CsLi3MgTe3 [Cmme]; r²SCAN+rVV10; ΔEf -1.21 eV/atom
PrPtSi [I4₁md]; r2SCAN; ρ 9.30 g/cc; energy relative to competing phases -60 meV atom⁻¹; electronic density of states at the Fermi level N(EF) 0.67 per eV per atom
HfTa₂O₃(PO₄)₂F₂ [P2₁]; r²SCAN+rVV10; ΔEf -3.07 eV/atom
Ca4(CN2)N2 [P2/m]; HSE06; total magnetic moment per atom 0.00 μ_B/atom
ReCo₃Ge₅Te₃ [Pc]; r2SCAN; bulk modulus K 103 GPa
LiBa₃LaTeO₈ [Cmcm]; r²SCAN+rVV10; ΔEf -2.70 eV/atom
thenardite-type Ag₂SO₄(0 1 0) surface; r2SCAN; E_surf 0.39 J/m²
NaCaMgZrCo₃Si₃ [P4/nmm]; r²SCAN+rVV10; total magnetic moment per atom 0.00 μ_B/atom